formula  symmetry  system  theory  remark  surface energy per unit area [J m⁻²]
CaZn3Al  I4mm  (100) surface, 6.2 Å film  HSEsol  doubtful: it includes the strain energy of another functional's geometry  1.05
RbScS2  R-3m  (11-20) surface, 7.6 Å thin film  WC  -  0.55
TiNi4Al5  P4/mmm  (110) surface, 6.0 Å film  PET-OMat-S (machine-learned potential)  -  1.58
SrZnSb2  I4/mmm  (100) surface, 10.9 Å thin film  PET-OMat-S (machine-learned potential)  -  0.50